formula	system	functional	remark	ground-state intrinsic atomic orbital charge q$_{IAO}$ of Al [e]
Al$_{2}$O$_{3}$ film on the In$_{0.5}$Ga$_{0.5}$As(110) substrate	Al atom (bonded to 4 O at 1.75 to 1.78 Å; 1.8 Å into the amorphous Al2O3 from the interface) in a stack	hybrid DFT (HSE06)	one small model of the interface; the alloy is an ordered stand-in	1.36